Computed values

Task: estimate the PBEsol result for cation-codoped polar orthorhombic ZrO2 containing Ge (6.25% of cation sites) and Sn (6.25% of cation sites) (stress-free, single Zr28Ge2Sn2O64 special quasirandom structure, lowest-barrier path found without constraints for polarization reversal in 32 formula units) (remark: not checked against measurements; the path passes a structure below both polar states).
Answer: polarization reversal barrier 3.4 meV per formula unit

Task: estimate the PBEsol ΔSCF on r2SCAN+rVV10 geometries result for a C atom (bonded to H and 2 C; one of 3 alike) of intact adsorbed phenol on bare Si(100), with buckled dimers (p(2×2)) (coverage 0.85 per nm²).
Answer: C 1s BE (vs. E_vac of the adsorbate-free surface, one-point calibration to experiment) 289.19 eV

Q: What does rev-vdW-DF2 give for SiH3CH3 on Co/Si-terminated CoSi(100) in the presence of preadsorbed chlorine (8.5 × 10¹⁴ atoms/cm²) (in-plane cell area 1.17 nm²) (remark: this method missed its lab check on clean surfaces; the surface itself rearranges; it may split as it lands; it binds differently on the clean surface)?
A: The change in adsorbate binding energy from the clean surface (positive = weakened, negative = strengthened) is 0.95 eV.

Q: What does r²SCAN give for an atom of antimony in place of silicon at the coincidence boundary between Si-terminated (111) NiSi2 and Ta-terminated (0001) TaN of the WC structure type (1 solute per 0.88 nm², 7:12 surface unit cell match, twist angle 10.9°, TaN strain -1% and -1%) (remark: not checked against measurements; an idealized interface, with no sites tried inside the TaN; the host has moments that may be an artifact; the conductor would break within itself first)?
A: The bulk-to-surface segregation energy (substitutional in NiSi2 to the TaN fracture face, negative when the surface is preferred) is -3.34 eV.

Task: estimate the r2SCAN+rVV10 result for the etch step (*N)SiF3 + HF(g) → *NH + SiF4(g) (HF breaking the last Si-N back bond, with a neighbouring group of the surface as the proton's relay; once the site has reacted with 2 HF) on a-Si3N4 (NH2 areal density = 4.3 nm⁻², NH areal density = 4.3 nm⁻²) (scission of the 1.67 Å bond at the Si with starting bonds Si-F 1.58, 1.58, 1.58 Å and Si-N 1.67 Å, in-plane cell area 1.16 nm²) (remark: one patch of a glass that a learned potential made; one site of one small amorphous model; the surface is metastable, as it has a lower form).
Answer: highest occupied level of the slab relative to the vacuum level before reaction -5.13 eV and position of the slab's lowest empty level prior to reaction, with the vacuum level set to zero -1.17 eV

Task: estimate the PBEsol on r2SCAN geometries result for In incorporated on the Si sublattice in RhSi (rhodium silicide) (#62) (Δμ_i ≤ 0 and vacancy E_f ≥ 0 as the only bounds on the rich limits, no limits from other compounds) (remark: not checked against measurements).
Answer: dissolution energy of In from bulk In (Rh-rich) 0.28 eV and dissolution energy of In from bulk In (Si-rich) 2.05 eV

Task: estimate the B3LYP-D4/C-PCM result for aqueous-phase scission of the silicon–germanium bond in Si(GeH3)(OH)2-GeH3 (a molecular model for SiGe) by the F⁻ ion (6 additional explicit H₂O, etchant at 1 mol L⁻¹, associative reaction path) (remark: this method missed its lab check; ωB97M-V's barriers for Ge and SiGe are far above those from measured etch rates).
Answer: free energy difference at 25 °C between the two points that fix the ωB97M-V barrier (upper minus lower) 39.8 kJ/mol

Q: What does DD-r2SCAN give for Ga incorporated on the Zn sublattice paired with N incorporated on the O sublattice in ZnO (zinc oxide) (lowest-energy structure taken separately for each charge) (remark: not checked against measurements)?
A: The defect relaxation volume in charge state +1 at E_F = E_VBM is 2.4 Å3, the relaxation volume of the defect with charge +1, electron chemical potential at the CBM is 4.9 Å3, the gradient of formation energy against tensile biaxial strain, (001) plane, charge +1, p-type limit (E_F at VBM) is -79 meV/%, the rate of change of the formation energy with uniaxial-stress tensile strain along [100], q = +1, Fermi energy at the valence band edge, lowest value over orientations is -23 meV/% and the strain coefficient of the formation energy (tension positive) for uniaxial loading along [100] with free lateral relaxation, most positive over orientations, charge +1, Fermi level at E_V is -21 meV/%.

Task: estimate the LC-ωPBE-D3(BJ)/SMD//B3LYP-D4 result for the aqueous cleavage of the Ga-O bond of Ga(OH)2(H2O)-OZn(OH)(H2O)2 (a cluster model of an oxide of In, Ga, Zn or Sn, such as IGZO or ITO) by OH⁻ (3 further explicit waters, etchant at 1 mol/L, hydrolysis) (remark: this method missed its lab check; the change with temperature is unreliable; the metal has fewer neighbors than in many solids, so may react far more easily than its film; the metal may hold too few waters; ωB97M-V's barriers on metals are below measured ones; forms with a further bridge, which can be much lower, were left out).
Answer: per-bond log10 TST rate (rate in s⁻¹) for 1 M etchant at T = 80 °C 8.6

Task: estimate the HISS + transition-state theory with a kT/h prefactor result for V_O near the a-La2O3/a-HfO2 interface (0.5 Å into the amorphous La2O3 from interface 1, total charge +2, reaction: among the atoms of H in the O vacancy + H on a nearby anion, a step that breaks La-O, La-O, La-O, La-O, La-H, Hf-O, Hf-H and O-H and forms La-H, La-O, La-O, La-O, La-H, La-H, O-H, Hf-O and Hf-H) (remark: one path at one site in one model; a more direct path may be much lower; may include a change elsewhere in the stack; not checked against measurements).
Answer: log10 k_−1 (k_−1 in s⁻¹, reverse step, ZPE-corrected) at 125 °C -0.5 and log10 k_−1 (k_−1 in s⁻¹, reverse step, ZPE-corrected) at 400 °C 5.2

Q: What does r2SCAN with HSE06 band edges give for the Au interstitial in MgZn3Se4 (#215) (ordered phase of the alloy) (remark: a lower state may be missing; such peaks were too low in GaN)?
A: The peak photon energy emitted if hole capture by the -1 charge state is radiative is 1.87 eV.

Q: What does ωB97X-D3(BJ) give for the reactant complex of the gas-phase ligand exchange TaH3Cp2 + AlCl3 → TaH3CpCl + AlCpCl2 (calculated as a singlet)?
A: The d(Al–C) for the bond formed by the reaction is 3.25 Å and the bond order (Mayer) of the Al–C bond formed on going from reactants to products is 0.03.

Q: What does r2SCAN+rVV10 give for W(110) + 0.5 ML O (2×1, 3-fold hollow) + 14.2 F(ads) per nm² (surface area of 1.13 nm² per cell) (remark: a rebuilt layer, which a real surface needn't reach; this method missed its lab check on level shifts)?
A: The work function is 6.33 eV and the work function change relative to the unmodified surface is 1.20 eV.

Q: What does harmonic transition-state theory on rev-vdW-DF2 give for IrO(hfac)* → IrO* + hfac* on the Ir(100) surface (hfac: hexafluoroacetylacetonate) (remark: this method missed its lab check on barriers; the saddle is mainly another motion than the bond's breaking)?
A: The log10 of the rate constant of the forward reaction in s⁻¹ at 200 °C is 8.5, the log10 of the rate constant of the forward reaction in s⁻¹ at 300 °C is 9.3, the log10 of the rate constant of the forward reaction in s⁻¹ at 400 °C is 9.9 and the log10 of the reverse rate coefficient in s⁻¹ per surface site at 300 °C, for unit coverages of the reacting species is -0.8.

Task: estimate the r2SCAN+rVV10 result for the removal of one surface atom as H2O(g) on HCl-adsorbed α-quartz SiO2(0001) (2.8 molecules/nm², initially bare with Si–O–Si termination) (surface area of 1.44 nm² per cell) (remark: not checked against measurements; a rebuilt layer, which a real surface needn't reach; an upper bound).
Answer: energy required for removal at the least strongly held site found, any ligands being taken from the surface 2.22 eV

Q: What does r2SCAN+rVV10 give for the etch step SF6(g) → F (on 2 Ta) + 4 F (each on 3 Ta) + SF (on 4 Ta) (SF6 breaking its S-F bond) on bare Ta(110) (1.23 nm² cell) (remark: not checked against measurements)?
A: The activation energy from the adsorbed state is 0.09 eV, the transition state energy with respect to the separated reactants is -0.14 eV, the reverse activation energy is 16.39 eV and the overall barrier height, max(E_j − E_i) for state j after state i is 0.09 eV.